DFT results

Task: estimate the HSE06 ΔSCF result for a Hf atom (bonded to 1 H at 1.83 Å and 6 O at 2.05 to 2.38 Å; bonded to the added H; 0.1 Å into the amorphous SiO2 from the interface) at interstitial H (charge -1; 1.8 Å into the amorphous SiO2 from the interface) in a stack of all-amorphous HfO2-on-SiO2 stack (remark: atoms' shifts narrowly missed their lab check; one small model of the interface; the frozen core made Hf's shifts 21% too large in test molecules).
Answer: XPS binding-energy shift of Hf 4f from the same atom's defect-free value -0.96 eV